Relaxed structures from a DFT study of a neutral N atom on Si's site in clean Si(001)-2×1, strained by +1.5% in its plane

They can include metastable forms and reference structures, such as a clean host or a free molecule. Learned potentials proposed many of the starting structures, and made any amorphous part.

A slab (H32NSi223, net moment 1 μB), relaxed in r2SCAN+rVV10 with the first 64 atoms held:
256
Lattice="15.6054 0 0 0 15.6054 0 0 0 30" pbc="T T F"
H 1.144 1.951 6
H 2.758 1.951 6
H 5.045 1.951 6
H 6.659 1.951 6
H 8.946 1.951 6
H 10.56 1.951 6
H 12.848 1.951 6
H 14.462 1.951 6
H 1.144 5.852 6
H 2.758 5.852 6
H 5.045 5.852 6
H 6.659 5.852 6
H 8.946 5.852 6
H 10.56 5.852 6
H 12.848 5.852 6
H 14.462 5.852 6
H 1.144 9.753 6
H 2.758 9.753 6
H 5.045 9.753 6
H 6.659 9.753 6
H 8.946 9.753 6
H 10.56 9.753 6
H 12.848 9.753 6
H 14.462 9.753 6
H 1.144 13.655 6
H 2.758 13.655 6
H 5.045 13.655 6
H 6.659 13.655 6
H 8.946 13.655 6
H 10.56 13.655 6
H 12.848 13.655 6
H 14.462 13.655 6
Si 0 1.951 6.955
Si 3.901 1.951 6.955
Si 7.803 1.951 6.955
Si 11.704 1.951 6.955
Si 0 5.852 6.955
Si 3.901 5.852 6.955
Si 7.803 5.852 6.955
Si 11.704 5.852 6.955
Si 0 9.753 6.955
Si 3.901 9.753 6.955
Si 7.803 9.753 6.955
Si 11.704 9.753 6.955
Si 0 13.655 6.955
Si 3.901 13.655 6.955
Si 7.803 13.655 6.955
Si 11.704 13.655 6.955
Si 0 0 8.3
Si 3.901 0 8.3
Si 7.803 0 8.3
Si 11.704 0 8.3
Si 0 3.901 8.3
Si 3.901 3.901 8.3
Si 7.803 3.901 8.3
Si 11.704 3.901 8.3
Si 0 7.803 8.3
Si 3.901 7.803 8.3
Si 7.803 7.803 8.3
Si 11.704 7.803 8.3
Si 0 11.704 8.3
Si 3.901 11.704 8.3
Si 7.803 11.704 8.3
Si 11.704 11.704 8.3
Si 5.853 -0.001 9.645
Si 13.654 -0.001 9.645
Si 1.95 3.899 9.641
Si 5.852 3.901 9.645
Si 9.753 3.901 9.638
Si 13.654 3.9 9.645
Si 1.951 7.805 9.641
Si 5.853 7.804 9.645
Si 9.754 7.803 9.638
Si 13.654 7.803 9.645
Si 1.951 11.709 9.643
Si 5.853 11.705 9.645
Si 9.753 11.706 9.638
Si 13.654 11.705 9.645
Si 1.951 15.601 9.643
Si 9.754 15.604 9.638
Si 1.951 1.946 10.981
Si 5.854 1.949 10.99
Si 9.754 1.949 10.976
Si 13.653 1.949 10.99
Si 1.951 5.852 10.98
Si 5.853 5.852 10.989
Si 9.753 5.852 10.976
Si 13.654 5.852 10.989
Si 1.951 9.758 10.981
Si 5.854 9.755 10.99
Si 9.753 9.755 10.976
Si 13.653 9.755 10.99
Si 1.951 13.655 10.996
Si 5.855 13.655 10.992
Si 9.753 13.655 10.981
Si 13.652 13.655 10.992
Si 0.004 1.944 12.327
Si 3.897 1.947 12.327
Si 7.813 1.948 12.327
Si 11.695 1.948 12.326
Si 0.004 5.852 12.327
Si 3.897 5.852 12.327
Si 7.812 5.852 12.325
Si 11.695 5.852 12.325
Si 0.004 9.757 12.327
Si 3.897 9.76 12.328
Si 7.812 9.756 12.327
Si 11.694 9.756 12.327
Si 3.906 13.656 12.34
Si 7.811 13.655 12.333
Si 11.695 13.654 12.333
Si 15.601 13.653 12.34
Si 3.903 0.005 13.683
Si 7.815 0.001 13.677
Si 11.686 0 13.675
Si 15.6 0 13.684
Si 0.012 3.896 13.664
Si 3.898 3.897 13.666
Si 7.821 3.9 13.665
Si 11.695 3.9 13.666
Si 0.004 7.807 13.666
Si 3.889 7.808 13.664
Si 7.812 7.804 13.667
Si 11.686 7.804 13.665
Si 3.907 11.704 13.684
Si 7.821 11.703 13.675
Si 11.692 11.703 13.678
Si 15.603 11.699 13.684
Si 5.867 0.013 15.016
Si 13.631 0.003 15.011
Si 1.955 3.896 15.025
Si 5.862 3.897 14.983
Si 9.758 3.899 15.035
Si 13.657 3.894 14.983
Si 1.946 7.808 15.025
Si 5.849 7.81 14.983
Si 9.749 7.804 15.035
Si 13.644 7.807 14.983
Si 1.952 11.709 15.029
Si 5.876 11.701 15.012
Si 9.757 11.706 15.049
Si 13.64 11.691 15.016
Si 1.949 15.6 15.029
Si 9.75 15.603 15.048
Si 13.634 1.962 16.344
Si 5.845 5.853 16.297
Si 13.661 5.851 16.297
Si 5.873 9.741 16.345
Si 5.873 13.66 16.341
Si 13.634 13.65 16.341
Si 1.954 1.943 16.373
Si 5.883 1.973 16.354
Si 9.756 1.953 16.397
Si 1.951 5.852 16.368
Si 9.753 5.852 16.384
Si 13.624 9.731 16.354
Si 1.947 9.761 16.374
Si 9.75 9.75 16.398
Si 1.951 13.655 16.387
Si 9.754 13.655 16.408
Si 3.938 1.949 17.684
Si 15.574 1.938 17.681
Si 11.712 1.964 17.738
Si 11.754 5.847 17.673
Si 3.934 5.853 17.673
Si 7.752 5.857 17.673
Si 15.572 5.851 17.673
Si 7.795 9.739 17.739
Si 3.932 9.766 17.681
Si 15.568 9.755 17.685
Si 11.724 13.644 17.736
Si 3.942 13.654 17.691
Si 7.783 13.665 17.736
Si 15.565 13.655 17.691
Si 7.809 1.981 17.751
Si 11.697 9.723 17.752
Si 3.986 -0.001 19.025
Si 3.922 3.902 19.011
Si 15.544 3.892 18.999
Si 3.963 7.811 18.999
Si 15.585 7.802 19.011
Si 3.931 11.708 19.037
Si 15.52 11.705 19.025
Si 15.576 15.601 19.037
Si 7.805 0.022 19.085
Si 11.77 0.004 19.069
Si 11.716 3.947 19.069
Si 7.767 3.968 19.085
Si 11.739 7.736 19.086
Si 7.791 7.757 19.07
Si 7.737 11.7 19.069
Si 11.702 11.682 19.085
Si 1.917 3.906 20.244
Si 1.984 7.798 20.245
Si 1.912 11.708 20.247
Si 1.989 15.602 20.247
Si 9.807 0.072 20.341
Si 9.701 11.634 20.341
Si 13.654 3.888 20.443
Si 9.75 4.192 20.386
Si 9.757 7.512 20.387
Si 5.853 7.815 20.443
Si 5.877 0.001 20.493
Si 5.809 3.893 20.452
Si 13.698 7.811 20.452
Si 5.818 11.71 20.502
Si 13.63 11.703 20.494
Si 13.689 15.6 20.502
N 9.754 5.851 21.337
Si 1.949 1.951 21.549
Si 1.952 9.753 21.549
Si 9.741 2.129 21.624
Si 1.95 5.852 21.567
Si 9.765 9.577 21.623
Si 1.951 13.655 21.567
Si 9.754 13.655 21.611
Si 13.59 5.846 21.769
Si 5.915 5.857 21.769
Si 5.829 1.955 21.862
Si 13.666 1.96 21.867
Si 5.84 9.744 21.866
Si 13.678 9.749 21.863
Si 13.655 13.647 21.893
Si 5.852 13.662 21.892
Si 8.215 5.794 22.639
Si 11.289 5.907 22.636
Si 11.63 1.842 23.137
Si 3.77 1.855 23.087
Si 0.127 2.055 23.087
Si 7.873 2.079 23.085
Si 0.057 5.751 23.083
Si 3.843 5.953 23.083
Si 3.775 9.649 23.086
Si 11.633 9.624 23.084
Si 0.131 9.85 23.087
Si 7.877 9.861 23.136
Si 0.121 13.547 23.103
Si 7.915 13.583 23.117
Si 11.593 13.726 23.117
Si 3.781 13.763 23.103
Si 10.646 3.867 23.617
Si 8.859 7.835 23.617
Si 8.773 0.045 23.797
Si 2.917 3.921 23.805
Si 0.984 7.783 23.804
Si 2.906 11.707 23.823
Si 10.735 11.659 23.797
Si 0.996 15.603 23.824
Si 8.432 4.091 24.272
Si 11.072 7.611 24.268
Si 3.222 0.01 24.508
Si 0.683 3.913 24.485
Si 3.218 7.791 24.485
Si 0.68 11.694 24.508
Si 8.506 11.706 24.485
Si 11.001 15.603 24.485

A slab (H32NSi223, net moment 1 μB), relaxed in r2SCAN+rVV10 with the first 64 atoms held:
256
Lattice="15.6054 0 0 0 15.6054 0 0 0 30" pbc="T T F"
H 1.144 1.951 6
H 2.758 1.951 6
H 5.045 1.951 6
H 6.659 1.951 6
H 8.946 1.951 6
H 10.56 1.951 6
H 12.848 1.951 6
H 14.462 1.951 6
H 1.144 5.852 6
H 2.758 5.852 6
H 5.045 5.852 6
H 6.659 5.852 6
H 8.946 5.852 6
H 10.56 5.852 6
H 12.848 5.852 6
H 14.462 5.852 6
H 1.144 9.753 6
H 2.758 9.753 6
H 5.045 9.753 6
H 6.659 9.753 6
H 8.946 9.753 6
H 10.56 9.753 6
H 12.848 9.753 6
H 14.462 9.753 6
H 1.144 13.655 6
H 2.758 13.655 6
H 5.045 13.655 6
H 6.659 13.655 6
H 8.946 13.655 6
H 10.56 13.655 6
H 12.848 13.655 6
H 14.462 13.655 6
Si 0 1.951 6.955
Si 3.901 1.951 6.955
Si 7.803 1.951 6.955
Si 11.704 1.951 6.955
Si 0 5.852 6.955
Si 3.901 5.852 6.955
Si 7.803 5.852 6.955
Si 11.704 5.852 6.955
Si 0 9.753 6.955
Si 3.901 9.753 6.955
Si 7.803 9.753 6.955
Si 11.704 9.753 6.955
Si 0 13.655 6.955
Si 3.901 13.655 6.955
Si 7.803 13.655 6.955
Si 11.704 13.655 6.955
Si 0 0 8.3
Si 3.901 0 8.3
Si 7.803 0 8.3
Si 11.704 0 8.3
Si 0 3.901 8.3
Si 3.901 3.901 8.3
Si 7.803 3.901 8.3
Si 11.704 3.901 8.3
Si 0 7.803 8.3
Si 3.901 7.803 8.3
Si 7.803 7.803 8.3
Si 11.704 7.803 8.3
Si 0 11.704 8.3
Si 3.901 11.704 8.3
Si 7.803 11.704 8.3
Si 11.704 11.704 8.3
Si 1.95 0 9.638
Si 5.852 0 9.647
Si 9.755 0 9.638
Si 1.95 3.902 9.637
Si 5.852 3.902 9.645
Si 9.754 3.902 9.637
Si 13.654 3.903 9.648
Si 1.951 7.803 9.637
Si 5.852 7.803 9.645
Si 9.754 7.803 9.637
Si 13.655 7.803 9.648
Si 1.95 11.703 9.637
Si 5.852 11.704 9.645
Si 9.753 11.703 9.637
Si 13.655 11.702 9.648
Si 13.654 0 9.658
Si 1.949 1.953 10.976
Si 5.852 1.953 10.992
Si 9.756 1.953 10.976
Si 13.654 1.96 11.004
Si 1.95 5.853 10.976
Si 5.852 5.852 10.99
Si 9.754 5.853 10.976
Si 13.654 5.853 10.996
Si 1.95 9.753 10.976
Si 5.852 9.753 10.99
Si 9.754 9.753 10.976
Si 13.654 9.752 10.996
Si 13.654 13.645 11.004
Si 1.949 13.652 10.976
Si 5.852 13.652 10.992
Si 9.755 13.653 10.976
Si 0.014 1.96 12.337
Si 3.89 1.954 12.324
Si 7.815 1.952 12.324
Si 11.689 1.962 12.338
Si 0.011 5.854 12.33
Si 3.892 5.853 12.324
Si 7.813 5.853 12.324
Si 11.692 5.854 12.331
Si 0.011 9.751 12.33
Si 3.892 9.754 12.323
Si 7.813 9.752 12.324
Si 11.693 9.752 12.331
Si 0.014 13.645 12.337
Si 11.689 13.644 12.338
Si 3.89 13.652 12.324
Si 7.815 13.653 12.324
Si 0.009 -0.001 13.665
Si 3.883 0 13.66
Si 7.816 0 13.662
Si 11.689 0 13.665
Si 0.026 3.915 13.687
Si 3.891 3.905 13.669
Si 7.822 3.904 13.667
Si 11.683 3.917 13.691
Si 0.012 7.802 13.675
Si 3.886 7.803 13.665
Si 7.812 7.802 13.666
Si 11.684 7.803 13.675
Si 0.026 11.689 13.687
Si 3.891 11.701 13.669
Si 7.822 11.701 13.667
Si 11.683 11.689 13.691
Si 1.945 0 15.03
Si 5.847 0 14.967
Si 9.753 0 15.032
Si 13.65 0 14.979
Si 5.859 3.898 14.972
Si 13.659 3.905 14.989
Si 1.954 7.803 15.044
Si 5.847 7.803 14.977
Si 9.742 7.802 15.047
Si 13.65 7.803 14.984
Si 5.859 11.708 14.972
Si 13.66 11.7 14.99
Si 1.973 3.921 15.066
Si 9.737 3.923 15.071
Si 1.973 11.684 15.066
Si 9.737 11.682 15.071
Si 5.854 1.947 16.298
Si 13.654 1.948 16.312
Si 5.854 5.848 16.299
Si 13.652 5.857 16.317
Si 13.653 9.748 16.317
Si 5.855 9.758 16.3
Si 5.855 13.659 16.297
Si 13.655 13.657 16.311
Si 1.946 1.949 16.387
Si 9.759 1.949 16.389
Si 1.977 5.886 16.435
Si 9.724 5.889 16.442
Si 1.978 9.719 16.435
Si 9.725 9.716 16.441
Si 1.947 13.656 16.387
Si 9.76 13.656 16.39
Si 3.942 1.945 17.672
Si 7.764 1.942 17.675
Si 11.75 1.946 17.697
Si 15.561 1.945 17.693
Si 4.005 5.879 17.742
Si 11.741 5.854 17.702
Si 15.567 5.855 17.697
Si 4.005 9.726 17.743
Si 11.742 9.749 17.702
Si 15.567 9.751 17.697
Si 3.943 13.66 17.671
Si 7.765 13.663 17.675
Si 11.751 13.658 17.696
Si 15.562 13.661 17.693
Si 7.696 5.887 17.755
Si 7.697 9.718 17.754
Si 3.984 0 19.01
Si 7.78 0 19.022
Si 11.792 -0.001 19.047
Si 15.567 0 19.046
Si 3.937 3.893 19.012
Si 7.731 3.892 19.009
Si 11.741 3.898 19.035
Si 15.52 3.898 19.029
Si 11.737 7.801 19.035
Si 15.6 7.803 19.03
Si 3.937 11.713 19.012
Si 7.731 11.713 19.009
Si 11.741 11.707 19.034
Si 15.519 11.708 19.028
Si 4.223 7.802 19.166
Si 7.505 7.803 19.2
Si 1.99 0.001 20.238
Si 1.922 3.901 20.233
Si 9.724 3.897 20.241
Si 2.072 7.803 20.218
Si 1.921 11.709 20.232
Si 9.725 11.71 20.24
Si 9.786 0.002 20.256
Si 9.688 7.802 20.254
Si 5.831 3.982 20.436
N 5.857 7.802 20.394
Si 5.831 11.622 20.436
Si 5.882 -0.001 20.455
Si 13.686 0 20.527
Si 13.627 3.899 20.5
Si 13.677 7.802 20.501
Si 13.627 11.706 20.5
Si 1.972 1.953 21.548
Si 1.935 5.862 21.522
Si 9.758 5.852 21.533
Si 1.934 9.747 21.518
Si 9.758 9.754 21.531
Si 1.97 13.656 21.549
Si 9.754 1.955 21.557
Si 5.851 6.136 21.606
Si 5.853 9.469 21.604
Si 9.755 13.653 21.556
Si 5.868 1.985 21.838
Si 5.866 13.619 21.837
Si 13.657 1.964 21.911
Si 13.643 5.85 21.885
Si 13.643 9.755 21.884
Si 13.658 13.641 21.911
Si 7.853 5.84 22.939
Si 3.821 6.056 22.948
Si 3.821 9.551 22.944
Si 7.853 9.765 22.938
Si 3.821 1.848 23.055
Si 11.564 1.869 23.107
Si 0.157 2.063 23.095
Si 7.91 2.055 23.06
Si 0.123 5.76 23.078
Si 11.565 5.943 23.086
Si 11.564 9.661 23.083
Si 0.124 9.84 23.074
Si 0.155 13.536 23.1
Si 7.911 13.554 23.055
Si 11.564 13.739 23.107
Si 3.821 13.759 23.056
Si 3.025 3.953 23.694
Si 3.023 11.654 23.693
Si 8.776 0.002 23.783
Si 10.642 3.92 23.779
Si 1.026 7.799 23.777
Si 8.775 7.802 23.754
Si 10.643 11.688 23.775
Si 1.032 15.602 23.804
Si 8.367 3.967 24.408
Si 8.371 11.642 24.401
Si 3.261 0.001 24.473
Si 10.992 0.001 24.489
Si 0.81 3.935 24.453
Si 3.262 7.805 24.467
Si 10.989 7.804 24.477
Si 0.809 11.662 24.455

A slab (H32NSi223, net moment 1 μB), relaxed in r2SCAN+rVV10 with the first 64 atoms held:
256
Lattice="15.6054 0 0 0 15.6054 0 0 0 30" pbc="T T F"
H 1.144 1.951 6
H 2.758 1.951 6
H 5.045 1.951 6
H 6.659 1.951 6
H 8.946 1.951 6
H 10.56 1.951 6
H 12.848 1.951 6
H 14.462 1.951 6
H 1.144 5.852 6
H 2.758 5.852 6
H 5.045 5.852 6
H 6.659 5.852 6
H 8.946 5.852 6
H 10.56 5.852 6
H 12.848 5.852 6
H 14.462 5.852 6
H 1.144 9.753 6
H 2.758 9.753 6
H 5.045 9.753 6
H 6.659 9.753 6
H 8.946 9.753 6
H 10.56 9.753 6
H 12.848 9.753 6
H 14.462 9.753 6
H 1.144 13.655 6
H 2.758 13.655 6
H 5.045 13.655 6
H 6.659 13.655 6
H 8.946 13.655 6
H 10.56 13.655 6
H 12.848 13.655 6
H 14.462 13.655 6
Si 0 1.951 6.955
Si 3.901 1.951 6.955
Si 7.803 1.951 6.955
Si 11.704 1.951 6.955
Si 0 5.852 6.955
Si 3.901 5.852 6.955
Si 7.803 5.852 6.955
Si 11.704 5.852 6.955
Si 0 9.753 6.955
Si 3.901 9.753 6.955
Si 7.803 9.753 6.955
Si 11.704 9.753 6.955
Si 0 13.655 6.955
Si 3.901 13.655 6.955
Si 7.803 13.655 6.955
Si 11.704 13.655 6.955
Si 0 0 8.3
Si 3.901 0 8.3
Si 7.803 0 8.3
Si 11.704 0 8.3
Si 0 3.901 8.3
Si 3.901 3.901 8.3
Si 7.803 3.901 8.3
Si 11.704 3.901 8.3
Si 0 7.803 8.3
Si 3.901 7.803 8.3
Si 7.803 7.803 8.3
Si 11.704 7.803 8.3
Si 0 11.704 8.3
Si 3.901 11.704 8.3
Si 7.803 11.704 8.3
Si 11.704 11.704 8.3
Si 1.949 0 9.638
Si 5.852 0 9.647
Si 9.754 0 9.638
Si 1.95 3.902 9.637
Si 5.852 3.901 9.645
Si 9.754 3.902 9.637
Si 13.655 3.903 9.648
Si 1.95 7.803 9.637
Si 5.852 7.803 9.645
Si 9.753 7.803 9.637
Si 13.655 7.803 9.648
Si 1.95 11.703 9.637
Si 5.852 11.704 9.645
Si 9.754 11.703 9.637
Si 13.655 11.702 9.648
Si 13.655 0 9.658
Si 1.949 1.953 10.976
Si 5.852 1.953 10.992
Si 9.755 1.953 10.976
Si 13.655 1.96 11.004
Si 1.95 5.853 10.976
Si 5.852 5.852 10.99
Si 9.754 5.853 10.976
Si 13.655 5.853 10.996
Si 1.95 9.753 10.976
Si 5.852 9.753 10.99
Si 9.754 9.753 10.976
Si 13.655 9.753 10.996
Si 13.655 13.646 11.004
Si 1.948 13.653 10.976
Si 5.852 13.652 10.992
Si 9.755 13.652 10.976
Si 0.015 1.961 12.338
Si 3.889 1.953 12.324
Si 7.814 1.953 12.324
Si 11.69 1.961 12.337
Si 0.012 5.853 12.331
Si 3.891 5.853 12.324
Si 7.812 5.852 12.323
Si 11.693 5.854 12.33
Si 0.012 9.751 12.331
Si 3.891 9.753 12.324
Si 7.812 9.753 12.324
Si 11.693 9.751 12.33
Si 0.015 13.644 12.338
Si 11.69 13.645 12.337
Si 3.889 13.653 12.324
Si 7.814 13.652 12.324
Si 0.015 0 13.665
Si 3.888 0 13.662
Si 7.821 -0.001 13.66
Si 11.696 0 13.665
Si 0.021 3.916 13.691
Si 3.882 3.904 13.667
Si 7.813 3.904 13.669
Si 11.678 3.916 13.687
Si 0.02 7.802 13.675
Si 3.892 7.803 13.666
Si 7.818 7.802 13.665
Si 11.692 7.803 13.675
Si 0.022 11.688 13.691
Si 3.882 11.702 13.667
Si 7.813 11.701 13.669
Si 11.678 11.69 13.687
Si 1.951 0 15.032
Si 5.857 -0.001 14.967
Si 9.759 0 15.03
Si 13.659 0 14.979
Si 5.845 3.897 14.972
Si 13.65 3.906 14.99
Si 1.962 7.803 15.047
Si 5.857 7.802 14.977
Si 9.75 7.803 15.044
Si 13.66 7.803 14.984
Si 5.845 11.708 14.972
Si 13.65 11.7 14.989
Si 1.967 3.923 15.071
Si 9.731 3.921 15.066
Si 1.967 11.682 15.071
Si 9.732 11.684 15.066
Si 5.849 1.946 16.298
Si 13.655 1.949 16.311
Si 5.849 5.847 16.3
Si 13.657 5.858 16.317
Si 13.657 9.748 16.317
Si 5.849 9.757 16.299
Si 5.85 13.658 16.299
Si 13.655 13.657 16.312
Si 1.944 1.949 16.39
Si 9.757 1.949 16.387
Si 1.979 5.889 16.441
Si 9.727 5.886 16.435
Si 1.98 9.716 16.442
Si 9.727 9.72 16.434
Si 1.945 13.656 16.39
Si 9.758 13.656 16.387
Si 3.939 1.942 17.675
Si 7.761 1.945 17.671
Si 11.748 1.945 17.693
Si 15.559 1.947 17.697
Si 7.699 5.879 17.742
Si 11.743 5.854 17.696
Si 15.568 5.856 17.702
Si 7.699 9.727 17.741
Si 11.743 9.75 17.696
Si 15.568 9.751 17.702
Si 3.939 13.663 17.675
Si 7.762 13.66 17.671
Si 11.748 13.66 17.693
Si 15.559 13.659 17.697
Si 4.007 5.887 17.754
Si 4.008 9.718 17.755
Si 3.924 0 19.023
Si 7.72 0 19.01
Si 11.743 -0.001 19.046
Si 15.518 0.001 19.048
Si 3.973 3.892 19.009
Si 7.767 3.892 19.011
Si 11.79 3.898 19.028
Si 15.568 3.899 19.035
Si 11.71 7.802 19.03
Si 15.572 7.804 19.035
Si 3.973 11.713 19.009
Si 7.767 11.712 19.012
Si 11.79 11.707 19.029
Si 15.568 11.708 19.035
Si 4.2 7.802 19.201
Si 7.482 7.804 19.165
Si 9.714 -0.001 20.238
Si 1.979 3.895 20.241
Si 9.782 3.897 20.231
Si 9.632 7.802 20.218
Si 1.98 11.708 20.241
Si 9.783 11.704 20.232
Si 2.017 7.803 20.254
Si 1.918 15.604 20.256
Si 5.874 3.984 20.435
N 5.847 7.803 20.395
Si 5.873 11.624 20.436
Si 5.822 0 20.455
Si 13.623 0 20.527
Si 13.682 3.9 20.5
Si 13.632 7.803 20.502
Si 13.682 11.706 20.501
Si 9.733 1.949 21.549
Si 1.945 5.851 21.531
Si 9.77 5.858 21.518
Si 9.769 9.743 21.522
Si 1.946 9.753 21.534
Si 9.732 13.653 21.548
Si 1.949 1.953 21.556
Si 5.851 6.137 21.603
Si 5.853 9.47 21.606
Si 1.95 13.65 21.557
Si 5.838 1.986 21.837
Si 5.836 13.62 21.838
Si 13.651 1.965 21.912
Si 13.666 5.851 21.885
Si 13.666 9.755 21.886
Si 13.652 13.641 21.911
Si 3.852 5.842 22.937
Si 7.883 6.055 22.944
Si 7.883 9.55 22.948
Si 3.852 9.765 22.94
Si 7.883 1.845 23.055
Si 0.139 1.867 23.107
Si 3.793 2.051 23.055
Si 11.548 2.069 23.099
Si 11.579 5.766 23.074
Si 0.14 5.945 23.084
Si 0.138 9.662 23.087
Si 11.581 9.844 23.079
Si 11.547 13.542 23.095
Si 3.794 13.551 23.061
Si 0.14 13.736 23.108
Si 7.883 13.758 23.055
Si 8.68 3.951 23.692
Si 8.679 11.653 23.695
Si 10.67 0.003 23.803
Si 1.06 3.917 23.775
Si 2.927 7.803 23.754
Si 10.677 7.806 23.781
Si 1.061 11.686 23.78
Si 2.928 15.603 23.785
Si 3.332 3.964 24.398
Si 3.336 11.638 24.407
Si 0.711 -0.001 24.489
Si 10.894 3.944 24.452
Si 0.714 7.801 24.478
Si 8.44 7.801 24.468
Si 10.895 11.67 24.453
Si 8.442 15.604 24.474
